Computed values

Within rVV10, C50H60N4S2 (P-1) (at 4 GPa) (remark: doubtful: the cell isn't fully relaxed; without LO-TO splitting) is found to have a top optical phonon of 3171 cm⁻¹. Within r2SCAN+D3(BJ), C14N2H6SeS (No. 1) (P = 1.5 GPa) (remark: without LO-TO splitting) is found to have a top optical phonon of 3235 cm⁻¹.